HCl-covered hydroxylated α-Al$_{2}$O$_{3}$(0001) (bridging OH 15.3 nm⁻², HCl 2.9 nm⁻²), 1.37 nm² surface cell | HSE06//r2SCAN+rVV10 | E$_{vac}$(modified) − E$_{vac}$(unmodified), each relative to the potential deep in the slab 2.70 eV
reactant complex of the gas-phase abstraction Ru(EtCp)(dmpd) + OH → Ru(cyclo[C(CH2CH2)CHCHCHCH])(dmpd) + H2O, doublet; dmpd: 2,4-dimethylpentadienyl | PBE0-D3(BJ)//ωB97X-D3(BJ) (remark: not checked against measurements) | ΔH_298 with respect to the isolated reactants -126.1 kJ mol⁻¹
monoclinic (P21/c) HfO2 with Ti on 6.25% of the cation sites, clamped to the polar phase's (111) plane at +2% biaxial strain, in its own lowest orientation, one quasi-random Hf30Ti2O64 cell | HSE06 on r2SCAN+rVV10 geometries (remark: not checked against measurements) | computed VBM–CBM gap (counting any defect levels) 4.9 eV
CH$_{3}$ overlayer on C54 TiSi$_{2}$(131) (mixed Si/Ti termination, a < b < c), surface cell area 1.11 nm² | rev-vdW-DF2 (remark: the surface itself rearranges; at best metastable in rev-vdW-DF2) | WF at 11.8 per nm² 3.85 eV | layer-averaged Bader charge of the adsorbates at a surface density of 11.8 nm⁻² -0.64 e
the gas-phase reaction Hf(CH3)2Cp2 + Si(OH)(CH3)(OSiH3)2 → Hf(OSi(CH3)(OSiH3)2)(CH3)2Cp + CpH, second reactant: a molecular model of a silanol beside a methyl; surface modeled: a low-k organosilicate | transition-state theory with Eckart tunneling on PBE0-D3(BJ)//ωB97X-D3(BJ) (remark: not checked against measurements; part of the path wasn't followed, so the barrier may be higher) | log10 k at 100 °C (high-pressure limit, k in cm³ molecule⁻¹ s⁻¹) -23.7 | log10 k at 200 °C (high-pressure limit, k in cm³ molecule⁻¹ s⁻¹) -22.4 | log10 k at 300 °C (high-pressure limit, k in cm³ molecule⁻¹ s⁻¹) -21.5 | log10 k at 400 °C (high-pressure limit, k in cm³ molecule⁻¹ s⁻¹) -20.8
amorphous oxide with a metal composition of In:Ga:Zn = 1:1:2, In atom (with a share of the trapped electrons; neighbours O at 2.12, 2.20, 2.35, 2.39 and 2.44 Å; nearest metal In at 2.74 Å; 2.7 Å from the defect) at interstitial H (charge -1; as a hydroxyl; nearest metals Ga at 2.4 Å, In at 2.7 Å, In at 2.8 Å, Zn at 3.0 Å and In at 3.0 Å) | r2SCAN ΔSCF (remark: not checked against measurements; a learned potential made the glass; it may ionize in a larger cell; metals trap two of the electrons, and in HSE06 such forms are almost never as stable as charge +1; includes a lasting rearrangement of the glass; without the cell's charged background, about 0.2 eV higher per unit of positive charge) | In 3d core-level shift (CLS) from the mean In binding energy in the pristine film -0.19 eV
gas-phase dissociative ionization e⁻ + GaMe2(NEt2) → GaMe(NEt2) + CH3⁺ + 2 e⁻ | ωB97M-V//ωB97X-D3(BJ) (remark: not checked against measurements) | thermodynamic energy threshold E$_{thr}$ at 0 K 13.04 eV
O vacancy capturing one H in amorphous In-Ga-O (In:Ga = 3:1), two H–In bonds (1.86 Å, 2.36 Å), first O neighbour of H at 2.73 Å, defect in the +1 charge state | r²SCAN (remark: a learned potential made the glass; this method's wavenumbers just missed their lab check) | highest hydrogen mode frequency, harmonic 1347 cm-1 | Bader atomic charge of H -0.49 e
clean Si(001)-(2×1) with a subsurface Sb atom under the reaction site, reaction PH3(g) → PH2* + H* (dissociative adsorption) at the two atoms of one dimer (bare Si and bare Si), 2.36 nm² surface cell | RPBE//r2SCAN+rVV10 (remark: not checked against measurements) | adsorption energy before reaction (negative if bound) -0.69 eV | reaction energy ΔE, separated reactants → product -1.55 eV
amorphous oxide with a metal composition of In:Ga:Zn = 4:2:3, O atom (bonded to 1 In, 2 Ga and 1 Zn; to 1 In and 2 Ga without the defect; 3.06 Å from the defect) at an O vacancy (charge +2; the missing O was bonded to 1 In, 1 Ga and 1 Zn; nearest metals Zn at 2.0 Å, Ga at 2.5 Å, In at 2.5 Å, Zn at 3.2 Å and Ga at 3.6 Å) | r²SCAN (remark: such values missed their lab check; a learned potential made the glass) | C_Q(¹⁷O) 2.15 MHz | quadrupole asymmetry parameter η 0.47
hexagonal molybdenum monophosphide (MoP) [P$\bar{6}$m2], Al diffusion via vacancies, on the Mo sublattice, in a pair with one Mo vacancy | RPBE on r2SCAN geometries (remark: not checked against measurements; a structure wasn't relaxed in its final electronic state) | impurity–vacancy binding energy (positive if attractive) 0.23 eV
COH/NiSi(111) with mixed Ni/Si termination | rev-vdW-DF2 | nearest surface Si distance from adsorbate C 1.98 angstrom | nearest surface Ni distance from adsorbate C 2.27 angstrom | C–O bond distance in the adsorbate 1.39 angstrom | O–H bond distance in the adsorbate 0.98 angstrom
free-standing ZrO$_{2}$ slab (parent phase: monoclinic P21/c, orientation: ($\bar{1}$01), cation layers: 8), exchange of one O for 2 F on both faces, 1 per face per 35 Å² cell | r2SCAN+rVV10 (remark: not checked against measurements) | deviation of the cation interplanar spacing d_1,2 from its bulk value (planes indexed from the surface, averaged over the two film surfaces) -6.3 % | deviation of the cation interplanar spacing d_2,3 from its bulk value (planes indexed from the surface, averaged over the two film surfaces) 4.1 % | deviation of the cation interplanar spacing d_3,4 from its bulk value (planes indexed from the surface, averaged over the two film surfaces) 0.7 % | deviation of the cation interplanar spacing d_4,5 from its bulk value (planes indexed from the surface, averaged over the two film surfaces) 0.3 %
4H-carborundum, Si-site Co ($\mathrm{Co_{Si}}$), polytype: 4H, defect charge: 0, total spin: 1/2, Si site: hexagonal, approx. defect point group: Cs | PBEsol on HSE06 geometries (remark: may be spin-contaminated) | integrated spin density summed over all C sites 0.23 electrons | integrated spin density summed over all Co sites 0.65 electrons | integrated spin density summed over all Si sites 0.12 electrons
D019 Al3Y(0001) under a thin melt-quenched SiO2 layer, layer areal density 39 atoms/nm², average of 2 samples, 137 Å² in-plane cell | LAK + Boltzmann transport (remark: the same calculation in r2SCAN missed its lab check on pure metals; a learned potential made the layer) | surface diffuseness 1 − p (0 = fully specular) 0.730 | surface-scattering contribution to the resistivity–thickness product per surface, thick-film limit 41.88 μΩ cm nm
(112) surface of tetragonal (P42/nmc) HfO2, indexed on the primitive cell, with water at a chemical potential of -1.5 eV from a free molecule's energy at 0 K, lowest termination found | r2SCAN+rVV10 (remark: not checked against measurements) | water coverage 2.7 H2O per nm²
the reaction RuOF2* → RuF2* + O* on Ru(0001) | r2SCAN+rVV10//rev-vdW-DF2 (remark: the same calculation in rev-vdW-DF2 missed its lab check; may be bound too weakly, as this method favours another spin; further bonds break past the saddle) | barrier height from the adsorbed reactant to the transition state 0.37 eV | saddle-point energy with respect to the gaseous reactant -4.27 eV
a shorted capacitor of wurtzite AlN (0001) between Mo(110) electrodes, 10 cation planes thick, bcc Mo strained to fit the film, abrupt single-domain model | RPBE on r2SCAN+rVV10 geometries (remark: the same calculation in r2SCAN+rVV10 missed its lab check; includes any change in the interface's bonding) | Δφ$_{Bn}$ on switching P from pointing toward the electrode to pointing away from it -0.62 eV
single interstitial K atom in a-ZrO$_{2}$, +1 charge state, average over supercells | r2SCAN+rVV10 on r2SCAN geometries (remark: not checked against measurements; a learned potential made the glass; a lower path may be missing) | E$_{m}$ for migration 10 Å away from the lowest-energy site 3.81 eV
amorphous SiO$_{2}$ with an OH coverage of 4.1 nm⁻², etch step (*O)2SiF2 + HF(g) + HF(g) → (*O)SiF3 + *OH + HF(g) (HF breaking the Si-O back bond, with a second HF as the proton's relay), initial first coordination shell of one Si: F at 1.58, 1.58 Å and O at 1.59, 1.61 Å, in-plane cell area 1.45 nm² | rev-vdW-DF2//r2SCAN+rVV10 (remark: r2SCAN+rVV10 missed its lab check on barriers; a better way to the gas may need less; one patch of a glass that a learned potential made; one site of one small amorphous model; the reference surface relaxed to a lower form; the surface is metastable, as it has a lower form) | overall energy barrier, desorption included (largest energy rise from any state to any later state) 0.87 eV
the gas-phase reaction C6H5NH2 + cyclo[OSiH2OSiH2OSiH2OSiH2] → C6H5NHSiH2OSiH2OSiH2OSiH2OH, second reactant: a molecular model of a siloxane ring of four Si; surface modeled: silica | PW6B95-D3(BJ)//ωB97X-D3(BJ) (remark: not checked against measurements) | heat of reaction ΔH at 298 K 17.3 kJ mol⁻¹
cleavage of the Si–C bond in Si(OH)$_{3}$-CH$_{2}$SiH$_{3}$ (model cluster for SiC or SiCO) by aqueous OH⁻, with 6 extra explicit water molecules and 1 M etchant, via an associative route | ωB97M-V/SMD//B3LYP-D4 (remark: this method missed its lab check; B3LYP-D4 and ωB97M-V disagree, so the saddle may be misplaced) | effective activation Gibbs energy at 25 °C (maximum rise above the lowest preceding minimum, reactants included) 110.6 kJ mol⁻¹ | log10 k (Eyring, per bond, k in s⁻¹, 25 °C, 1 M etchant) -6.6 | log_10 of the per-bond second-order Eyring rate constant (M⁻¹ s⁻¹) at 25 °C in the dilute limit -3.3
N dangling bond (backed by three Ga) with added F near the interface of Al2O3 on GaN(0001), d = 1.3 Å into GaN, interface 2: N-polar GaN(000$\bar{1}$)/Al$_{2}$O$_{3}$ | HISS (remark: one site in one model; a lower structure may be missing; the passivant doesn't stay bonded at the defect; the defect moves or rebonds away from this site; the same calculation in HSE06 missed its lab check) | Fermi level position above the GaN VBM where the stable charge state changes between 0 and -1 1.64 eV | Fermi level position above the GaN VBM where the stable charge state changes between -1 and -2 2.47 eV
SiI$_{2}$OH(a) → SiIOH(a) + I(a) on the (110) face of CsCl-prototype RuSi terminated by both Ru and Si | optB88-vdW//rev-vdW-DF2 (remark: the same calculation in rev-vdW-DF2 missed its lab check) | barrier height from the adsorbed reactant to the transition state 0.18 eV